Computed values

GaN, Be dopant on a Ga site (BeGa), in its lowest form at each charge
functional: r2SCAN meta-GGA
remark: one charge would lose its carrier to a band; not checked against measurements
transition level above valence band (0/-1): -0.06 eV
pressure coefficient of the transition level's height above the valence band (0/-1): -18 meV/GPa
pressure coefficient of the transition level's depth below the conduction band (0/-1): 54 meV/GPa
measured: GaN (P63mc): defect level above the valence band 0.113 eV (for Be, acceptor, -/0, Ga site, photoluminescence)

melt-quenched amorphous InGaZnO4 (quench rate 3 K/ps), O atom (bonded to 1 Ga and 2 Zn at 1.79 to 1.97 Å), defect-free, quenched sample 4
functional: HSE06 on r2SCAN geometries
remark: such values missed their lab check; a learned potential made the glass
quadrupole coupling C_Q of ¹⁷O: 5.50 MHz

amorphous 2:2:1 indium-gallium-zinc oxide, O atom (bonded to 1 In, 1 Ga and 1 Zn; to 1 In, 1 Ga and 2 Zn without the defect; 3.99 Å from the defect) at interstitial H (charge +1; as a hydroxyl; nearest metals In at 2.4 Å, In at 2.6 Å, Ga at 2.7 Å, In at 3.1 Å and In at 3.3 Å)
functional: r2SCAN meta-GGA
remark: such values missed their lab check; a learned potential made the glass; includes a lasting rearrangement of the glass
quadrupole coupling C_Q of ¹⁷O: 3.36 MHz
field-gradient asymmetry η: 0.79

H loss from adsorbed Mo(NH2)Cl to give Mo(NH)Cl* and H* on β-Mo2N(001) with Mo/N termination
functional: harmonic transition-state theory on r2SCAN+rVV10//rev-vdW-DF2
remark: the same calculation in rev-vdW-DF2 missed its lab check on barriers
log10 of the backward rate constant in s⁻¹ (300 °C, per site at unit coverages): 1.4

amorphous Ga2O3, H on metal at an O vacancy holding one H (charge -1; with two electrons trapped on metals)
functional: r2SCAN meta-GGA
remark: such values missed their lab check, which had only other elements; a learned potential made the glass; some sites include a lasting rearrangement of the glass; most sites are probably less stable than at charge +1
size of the quadrupole coupling C_Q of ²H (mean over 12 sites): 0.077 MHz
size of the quadrupole coupling C_Q of ²H (lowest of 12 sites): 0.057 MHz
size of the quadrupole coupling C_Q of ²H (highest of 12 sites): 0.101 MHz
scatter (1σ) of the size of the quadrupole coupling C_Q of ²H (over 12 sites): 0.013 MHz
size of the quadrupole coupling C_Q of ²H (mean over the 4 sites where it's bonded to 1 Ga): 0.081 MHz
size of the quadrupole coupling C_Q of ²H (mean over the 8 sites where it's bonded to 2 Ga): 0.076 MHz

CsCl-type PdAl, r2SCAN structure
functional: DFT (PBEsol)
product ρλ of resistivity and mean free path (constant mean free path): 8.07 ×10⁻¹⁶ Ω m²

HfNi4P2 in P42/mnm, r2SCAN structure
functional: HSE06 + Boltzmann transport with a constant mean free path
remark: the same calculation in r2SCAN missed its lab check
ordinary weak-field Hall coefficient at 295 K (negative if electron-like) (field along a): 0.756 ×10⁻¹⁰ m³/C
ordinary weak-field Hall coefficient at 295 K (negative if electron-like) (field along c): 2.21 ×10⁻¹⁰ m³/C
ordinary weak-field Hall coefficient at 295 K (negative if electron-like) (averaged over directions): 1.24 ×10⁻¹⁰ m³/C

Mo (bcc) grain boundary (Σ3, twist, (110) plane) with Al solute, one solute atom per 0.84 nm²
functional: r2SCAN meta-GGA
remark: this method missed its lab check
segregation energy from a substitutional site in bulk Mo (negative if bound) (most stable site): 0.02 eV

otherwise H-covered Si(001)-2×1 with unrebonded SB steps, reaction SiH2CH3* + H* → SiH2* + CH4(g) (elimination from an adsorbed fragment; the group's CH3 leaves with the other site's H) at two neighbouring atoms of a step's edge (Si-SiH2CH3 and Si-H), 4.73 nm² cell
functional: r2SCAN+rVV10
remark: not checked against measurements; the path's product lies well above the lowest
reverse barrier (from the adsorbed products): 0.85 eV

gas-phase dissociative ionization e⁻ + GaCl3(NCMe) → GaCl2(NCMe)⁺ + Cl + 2 e⁻, NCMe: acetonitrile
functional: PBE0-D3(BJ)//ωB97X-D3(BJ)
remark: not checked against measurements
thermochemical threshold energy at 0 K: 10.68 eV

originally bare AlN(10-10) in which 4.3 N per nm² were replaced by 3 Br apiece, 0.93 nm² cell
functional: r2SCAN+rVV10
remark: a rebuilt layer, which a real surface needn't reach; from a provisional projection
mean ICOHP of the intact back bonds to N before the modification (surface Al bonded to 1 Br of the added atoms): -5.81 eV
mean ICOHP of the intact back bonds to N after the modification (surface Al bonded to 1 Br of the added atoms): -5.65 eV

freestanding nanosheet of polar Pmn2_1-phase HfO2 with (011) faces and 5 cation layers, indexed on a 3.4 × 5.1 × 3.8 Å cell, bare, faces named by its polarization as cut
functional: PBEsol on r2SCAN+rVV10 geometries
remark: not checked against measurements; the film left that phase as it relaxed, and what it became depends on the search
excess energy per surface area (mean of both faces, relative to the crystal): 0.870 J/m²
energy relative to the bulk monoclinic (P21/c) phase: 350.9 meV per cation
vacuum level at the polarization's positive face minus that at its negative face: 0.00 eV

a Si vacancy near the interface of Si4O5N2 on Si(001), 0.6 Å into the Si from interface 2, at a site bonded to 2 O + 2 Si, Fermi level at the VBM of Si, against Si
functional: HSE06 hybrid DFT
remark: one site in one model; the defect moves or rebonds away from this site; includes a wider rearrangement of the stack; probably a metastable form; not checked against measurements
formation energy (charge -1): 4.24 eV

alpha-cristobalite SiO2(101) with 4.9 surface hydroxyls per nm² present as single silanols, reaction O-H* + MoOCl4 → O-MoCl4(OH)*, 1.63 nm² cell
functional: r2SCAN+rVV10
remark: not checked against measurements
reaction energy (from the separated reactants to the adsorbed products): -0.40 eV

NH2- and NH-covered beta-phase Si3N4(0001) (6.0 and 6.0 per nm², respectively), Hf atom (in BCl2H5HfN3; bonded to 3 N, and to 4 N of the surface) of the adsorbed product of the step Hf-N-H* + BCl3 → Hf-N-BCl2* + HCl (earlier: HfCl4 binds at N-H and loses Cl as HCl, then NH3 replaces the grafted group's Cl with NH2, releasing HCl (three times)), coverage 0.67 per nm²
functional: r2SCAN ΔSCF on r2SCAN+rVV10 geometries
remark: its lab check passed, but had no case like this; its calibration, in a metal, may not carry over; the product may have lower forms; less sure for a transition metal in a compound
core-level Hf 4f7/2 binding energy (from the vacuum level of the adsorbate-free surface, calibrated to one measured line): 19.44 eV

free pair of neutral germanium and tungsten atoms, lowest electronic state found
functional: scalar-relativistic r2SCAN
energy of the next electron configuration found above the lowest (2 Å apart): 0.05 eV
energy of the next electron configuration found above the lowest (2.2 Å apart): 0.19 eV

CH3CHCHC* on Co(0001)
functional: rev-vdW-DF2
net Bader charge on the adsorbate: -0.64 e
work function change on adsorption (one adsorbate per 0.85 nm²): -0.76 eV
highest harmonic wavenumber of the adsorbate: 3021 cm-1

amorphous Al2O3 surface with an OH density of 7.2 nm⁻², reaction [C6H13S]* + MoO2Cl2 → Cl* + [C6H13S]MoO2Cl at a full inhibitor layer of hexanethiol (bound by HexSH + OH* → C6H13S* + H2O; 4.5 per nm²), 1.11 nm² cell
functional: ωB97M-V//r2SCAN+rVV10
remark: not checked against measurements; one patch of a glass that a learned potential made; the slab has a lower form
reaction energy (from the separated reactants to the adsorbed products): -0.39 eV

CHCHC on O/Rh(111) at an O precoverage of 7.9 atoms/nm², 1.01 nm² cell
functional: rev-vdW-DF2
remark: this method missed its lab check on clean surfaces; the layer rearranges into a higher form than its reference, and a lower one may exist; the search may have missed a lower arrangement of the layer
formation energy (against CH4(g) and H2(g)): 4.78 eV
change in adsorption energy from the clean surface (positive if weaker): 1.67 eV

surface-hydroxylated m-ZrO2(-111) (4.5 OH_br/nm²), surface O atom (bonded to 2 H and Zr; accepting an H bond from O, donating an H bond to O; 0.6 Å above the adsorbate-free surface's top heavy atom) beside reacted acetylacetone (enol) (split into C5H7O2 (on Zr) and H (on O)), coverage 0.75 per nm²
functional: r2SCAN on r2SCAN+rVV10 geometries
remark: other products may be lower
Bader charge of O (ground state): -1.34 e
Bader charge of O (with the core hole, counting its charge): -0.89 e

wz-GaN with a cation-site Gd concentration of 41.7%, stress-free, one quasi-random Ga28Gd20N48 cell
functional: r2SCAN+rVV10
mean Born effective charge of Ga (perpendicular to c): 2.76 e
mean Born effective charge of Ga (along c): 2.82 e
mean Born effective charge of Gd (perpendicular to c): 3.18 e
mean Born effective charge of Gd (along c): 3.41 e
mean Born effective charge of N (perpendicular to c): -2.94 e
mean Born effective charge of N (along c): -3.07 e

diffusion of the Al vacancy along the Σ9 (221)[1-10] symmetric tilt grain boundary in CsCl-type RuAl
functional: r2SCAN meta-GGA
remark: not checked against measurements; not relaxed in its magnetic state
migration barrier in the easiest direction minus the bulk's: -0.99 eV
migration barrier in the easiest direction minus the bulk's, plus the segregation energy: -2.13 eV

Pca21-phase HfO2 doped with 6.25% Al and 3.12% Ti (cation-site basis) and containing 1.56% compensating O vacancies (O-site basis), stress-free, one quasi-random Hf29Al2TiO63 cell
functional: HSE06 hybrid DFT
remark: not checked against measurements
mean optical permittivity: 4.37

graphite(0001), one impact of a neutral 5 eV Ar atom, incident at 45° from the normal, on a line that passes 1.26 Å from C at the top and 0.43 Å from C at the top, slab at 0 K, depths below the host's highest atom, negative above it
functional: r2SCAN molecular dynamics
remark: the total energy wasn't well conserved; one trajectory, not a mean
kinetic energy of the slab (at 1.3 fs): 0.00 eV
kinetic energy of the slab (at 15.6 fs): 0.01 eV
kinetic energy of the slab (at 28.6 fs): 0.05 eV
kinetic energy of the slab (at 44.2 fs): 0.50 eV
kinetic energy of the slab (at 62.4 fs): 0.94 eV
kinetic energy of the slab (at 80.6 fs): 1.00 eV

the first transition state in the aqueous cleavage of the Si-O bond of Si(OH)2-O in the ring Si(OH)2O(SiH2O)2 (a cluster model of strained SiO2) by HF with H3O⁺, 3 further explicit waters, etchant at 1 mol/L, its parts already together, associative path; at this point: Si-F forms and H transfer
functional: B3LYP-D4/C-PCM
Si-O distance (bond to the leaving group): 1.653 Å
magnitude of the imaginary frequency: 176 cm-1
Si-F distance (forming bond): 2.099 Å
angle between the forming bond and the bond to the leaving group: 83 degrees

free pair of neutral helium and indium atoms, lowest electronic state found, head-on collision, by centre-of-mass energy
functional: scalar-relativistic Hartree-Fock
remark: not checked against measurements
distance of closest approach (at 1 eV): 1.920 Å
distance of closest approach (at 3 eV): 1.550 Å
distance of closest approach (at 10 eV): 1.212 Å
distance of closest approach (at 30 eV): 0.944 Å
distance of closest approach (at 100 eV): 0.662 Å
distance of closest approach (at 300 eV): 0.4522 Å

antipolar orthorhombic (Pbca) ZrO2 with Fe on 6.25% of the cation sites and compensating vacancies on 1.56% of the O sites, stress-free, one quasi-random Zr30Fe2O63 cell
functional: HSE06 on r2SCAN+rVV10 geometries
remark: not checked against measurements
energy relative to the polar Pca21 phase: 1.2 meV per formula unit

wurtzite-type AlN with zinc substituted on 8.33% and hafnium on 8.33% of the cation sites, (0001) film at +3% biaxial strain, one quasi-random Al40Zn4Hf4N48 cell, single domain
functional: r2SCAN+rVV10
clamped-ion piezoelectric constant e33: -0.33 C/m²
internal-strain part of the piezoelectric constant e33: 2.86 C/m²
clamped-ion elastic constant C33: 392 GPa

Al3Sc(111) slab with Al/Sc termination carrying adsorbed Al(acac)I2, acac: acetylacetonate
functional: RPBE//rev-vdW-DF2
remark: the same calculation in rev-vdW-DF2 missed its lab check
adsorption energy (negative if bound): -0.06 eV
formation energy (against Al(s), CH4(g), H2O(g), HI(g) and H2(g)): 2.46 eV

bare C54-phase TiSi2(001), reaction HfCl4 → HfCl3* + Cl* at a full inhibitor layer of ethanol (bound by EtOH → C2H5O* + H*; 5.1 per nm²), less one molecule per cell,, 1.57 nm² cell
functional: r2SCAN+rVV10
remark: not checked against measurements; from a constrained structure, not a true saddle; the inhibitors move aside, over an unknown barrier; the slab has a lower form
transition-state energy (relative to the separated reactants): -1.08 eV
shift of the transition-state energy by the inhibitor (inhibited less uninhibited surface, each at its best site): 2.32 eV

gaseous OsS, name: osmium monosulfide
functional: ωB97M-V without VV10//ωB97X-D3(BJ)
dipole moment: 3.11 D

Al(CH3CH(CH2)CH3)2Cl* → Al(CH3CH(CH2)CH3)Cl* + CH3CH(CH2)CH3* on the Al/Ni-terminated NiAl(110) surface
functional: RPBE//rev-vdW-DF2
activation barrier from the adsorbed reactant: 0.27 eV
energy of the transition state relative to the gas-phase reactant: 0.37 eV